Calculated properties

Task: estimate the r²SCAN on HSE06 geometries result for a B<sub>Al</sub>-Sc<sub>Al</sub> pair in w-aluminium nitride (charge -1, spin 1/2, about C1 symmetry, nucleus: Al with 4 N at 1.88 to 1.90 Å, 5.31 Å from the atom with the most spin) (remark: the isotropic part lacks core polarization).
Answer: isotropic hyperfine parameter a for ²⁷Al 55.5 MHz and axial part b of the aluminum-27 hyperfine interaction (A∥ = A<sub>iso</sub> + 2b) 2.09 MHz